{"formula": "Pb2CGe", "sg": "Cm", "xc": "PW91", "DOS near E_F (about ±0.4 eV) [states/eV per atom]": 0.358}
{"formula": "TiSiO4", "sg": "Cmmm", "xc": "rigid-ion Morse (force field)", "G_VRH [GPa]": 128.7, "E_VRH [GPa]": 332.9}
{"formula": "SbSeS", "sg": "C2/m, monoclinic", "xc": "PBE+D3(BJ)", "mean atomic volume [Å^3/atom]": 24.1}
{"formula": "PdPt3Si4", "sg": "Pm, monoclinic", "case": "+2% [100] uniaxial strain", "xc": "r2SCAN+rVV10", "DOS near E_F (about ±0.2 eV) [states/eV per atom]": 0.240}